r2SCAN on r2SCAN+rVV10 geometries gives reacted SiH2I2 (split into SiH (on Rh), H (on Rh) and 2 × I (on Rh)) on clean Rh(111) (surface coverage 1.01 nm⁻²) (remark: other products may be lower) a work function with the adsorbate of 4.56 eV. r2SCAN on r2SCAN+rVV10 geometries predicts that intact adsorbed NO on clean TiN(100) slab (surface coverage 0.86 nm⁻²) has a work function with the adsorbate of 3.53 eV. r2SCAN on r2SCAN+rVV10 geometries gives intact adsorbed ZrCl4 on clean Ru(0001) (surface coverage 0.99 nm⁻²) a work function with the adsorbate of 4.62 eV. r2SCAN on r2SCAN+rVV10 geometries predicts that reacted tricarbonyl(2,3-dimethylbutadiene)ruthenium (split into C8H10O2Ru (on Mo and O) and CO (on Mo)) on half-monolayer (2×1) phase of O in triply coordinated sites on Mo(110) (surface coverage 0.89 nm⁻²) (remark: other products may be lower) has a work function with the adsorbate of 4.13 eV. r2SCAN on r2SCAN+rVV10 geometries predicts that reacted GeCl2 (split into Ge (on Cu) and 2 × Cl (on Cu)) on clean Cu(111) (surface coverage 1.14 nm⁻²) (remark: other products may be lower) has a work function with the adsorbate of 5.04 eV. r2SCAN on r2SCAN+rVV10 geometries gives reacted O2 (split into 2 × O (on Si)) on bare CoSi2(111) slab whose topmost trilayer is Si–Co–Si (surface coverage 0.91 nm⁻²) (remark: other products may be lower) a work function with the adsorbate of 4.94 eV. r2SCAN on r2SCAN+rVV10 geometries predicts that adsorbed atomic S on clean RuAl(110) slab (surface coverage 1.00 nm⁻²) has a work function with the adsorbate of 4.88 eV. r2SCAN on r2SCAN+rVV10 geometries gives intact adsorbed NH on clean NiAl(110) slab (surface coverage 1.08 nm⁻²) a work function with the adsorbate of 4.48 eV.